| Compound | Symmetry | Functional | Remark | net magnetic moment μ [μ_B/atom] |
|---|---|---|---|---|
| face-centered cubic Ir | - | rVV10 | - | 0.00 |
| ZnMn2O4 | I41/amd | LAK | in its own antiferromagnetic order | 0.00 |
| B2 HfRh | - | PBE | - | 0.00 |
| CrF3 | R-3c | rev-vdW-DF2 | in its own antiferromagnetic order | 0.00 |